Computed values

crystal  space group  theory  result
Sr2Pd6InP  Pmmn  r2SCAN  energy of formation -0.69 eV/atom
Ti₃TaCo₄ intermetallic  R3̄m  r2SCAN  states at the Fermi level per eV per atom of its element (Ti 3d) 0.89; states at the Fermi level per eV per atom of its element (Ta 5d) 1.14; states at the Fermi level per eV per atom of its element (Co 3d) 0.27